Calculated properties

* Zr3Si2 on a gallium antimonide (100) substrate: r²SCAN with HSE06 band edges (remark: this method failed its lab check) electron injection barrier 0.74 eV, hole injection barrier -0.21 eV